{"compound": "Al6NiCoPt2", "space_group": "Pm, #6", "system": "biaxial ε_∥ = +4.5%, (001) plane", "method": "DFT-r2SCAN", "density of states within about 0.2 eV of the Fermi energy [states/eV per atom]": 0.304, "strain energy per atom [meV/atom]": 50.74, "direction-averaged in-plane stress σ_ip (positive for tension) [GPa]": 11.53}
{"compound": "Cu3PTe4", "space_group": "P-43m, #215", "method": "DFT-PBEsol", "density of states within about 0.2 eV of the Fermi energy [states/eV per atom]": 0.391}
{"compound": "Ni3Cu5", "space_group": "P4mm", "method": "v2-sregTM", "density of states within about 0.2 eV of the Fermi energy [states/eV per atom]": 0.874}
{"compound": "Sb3S4", "space_group": "R-3m, #166", "method": "optB88-vdW", "density of states within about 0.2 eV of the Fermi energy [states/eV per atom]": 0.393}
{"compound": "Y2ScIrAl3Sn2", "space_group": "Amm2", "system": "on the lattice of Y2ScIrGa3Sn2", "method": "MS-PBEl", "density of states within about 0.2 eV of the Fermi energy [states/eV per atom]": 0.280}
{"compound": "ordered Ta0.5Nb0.5Rh3", "space_group": "P4/mmm, #123", "system": "biaxial ε_∥ = -4.5%, (001) plane", "method": "AM05", "density of states within about 0.2 eV of the Fermi energy [states/eV per atom]": 0.595}
{"compound": "HfFeSi", "space_group": "P4/nmm", "method": "DFT-PBEsol", "density of states within about 0.2 eV of the Fermi energy [states/eV per atom]": 0.633, "G_VRH [GPa]": 89.62, "Young's modulus (Voigt–Reuss–Hill average) [GPa]": 229.0, "elastic stiffness c11 [GPa]": 264.8, "elastic stiffness c12 [GPa]": 97.70, "elastic stiffness c13 [GPa]": 137.9}
{"compound": "B5N4Sb", "space_group": "Imm2, #44", "method": "WC", "density of states within about 0.2 eV of the Fermi energy [states/eV per atom]": 0.171}
{"compound": "WC-type RuB", "system": "under uniaxial strain of -1.6% in the [11-20] direction", "method": "optB88-vdW", "density of states within about 0.2 eV of the Fermi energy [states/eV per atom]": 0.283, "mean Fermi velocity ⟨v_F⟩ [10⁵ m/s]": 6.498, "strain energy per atom [meV/atom]": 3.553, "σ (uniaxial, tension positive) [GPa]": -7.293}
{"compound": "ordered Ta0.2Nb0.8Ru", "space_group": "P2/m, #10", "method": "LDA (VWN)", "density of states within about 0.2 eV of the Fermi energy [states/eV per atom]": 0.687}
{"compound": "Mo3W2Ta3", "space_group": "Pmmm, #47", "system": "biaxial ε_∥ = +2%, (001) plane", "method": "rev-vdW-DF2", "density of states within about 0.2 eV of the Fermi energy [states/eV per atom]": 0.529, "strain energy per atom [meV/atom]": 18.70, "direction-averaged in-plane stress σ_ip (positive for tension) [GPa]": 9.098}
{"compound": "InCo", "space_group": "Pm-3m, #221", "method": "DFT-HSE06", "density of states within about 0.2 eV of the Fermi energy [states/eV per atom]": 0.480, "spin polarization around the Fermi energy [%]": -43.17, "largest single-site spin moment (m_max) [μB]": 1.918}